First-principles data

Crystal & Space group & Functional & Result \\
\hline
RbBe2CN3 & Cmcm & HSE06 hybrid DFT & computed band gap E$_g$ 2.44 eV \\
Ag2 O2 Zn1 & P4$_1$2$_1$2 & r2SCAN meta-GGA & ΔH$_f$ -0.73 eV per atom \\
Cs1 I4 Li1 Mg1 & I222 & r2SCAN+rVV10 & net spin moment 0.00 μB per atom \\
Cl4 Cu3 & P$\bar{4}$3m & r2SCAN meta-GGA & net spin moment 0.14 μB per atom \\